compound	symmetry	system	theory	change in total cell magnetization due to one vacancy [μ_B]
RbK2BiSe3	P213	neutral missing Se atom	r2SCAN+rVV10	0.00